First-principles data

dimorphite (As₄S₃), (010)-oriented surface by r2SCAN+D4 => ionization energy 6.0 eV
Na2CaO2 [P-3m1] by DFT-r2SCAN => net spin moment 0.0 μ_B/atom
Ti₃AsN(130) [Cmcm] by DFT-r2SCAN => surface energy per unit area 1.4 J m⁻²
Sc₅As₄Te [Immm] by DFT-r2SCAN => V/N 21 Å³ per atom
FeGaAl [I4mm] by DFT-r2SCAN => bulk modulus B0 123 GPa
Ba₂SrTeO₆ [R-3] by the RPA on formation and cohesion (on r2SCAN's orbitals) => cohesive energy in the random-phase approximation 4.82 eV per atom, formation energy E_f at the RPA level -2.62 eV per atom
YMg2Fe9 [R-3m] by DFT-r2SCAN => heat of formation 0.1 eV per atom
HfFeAl [Cmcm] by DFT-r2SCAN => net spin moment 0.5 μ_B/atom
LiHg₂GaS₄ [I-4] by r2SCAN+rVV10 => net spin moment 0.0 μ_B/atom
Mn3RhAs4 [P2/m] by DFT-r2SCAN => computed energy band gap 0.0 eV
Ti2Sn [P63/mmc] by PBEsol+DMFT at 600 K with a fixed double counting, paramagnetic => PM-state E_gap (DMFT) 0.0 eV, maximum root-mean-square z component of the instantaneous local moment in DMFT 1.70 Bohr magnetons, largest PM-state long-lived site magnetic moment along one axis calculated with DMFT 0.20 Bohr magnetons
Ti₆PdGe [Pm-3] by the RPA on formation and cohesion (on r2SCAN's orbitals) (remark: from hcp Ti) => formation energy E_f at the RPA level -0.37 eV per atom
Li2Nd3In4 [C2/m], (001) surface by DFT-r2SCAN => surface energy per unit area 0.9 J m⁻²
B20 OsSi by HSE06, with r2SCAN's spin-orbit correction => computed band gap Eg in the photovoltaic cell 0.82 eV [measured: band gap 0.34 eV (cubic FeSi type, 300 K)]
NaLa(CO₃)₂(111) [Pmc2₁] by r2SCAN+rVV10 => surface energy per unit area 0.9 J m⁻²
CuCdAlS₃ [C222₁] by DFT-r2SCAN => shear modulus G 27 GPa, elastic modulus 73.6 GPa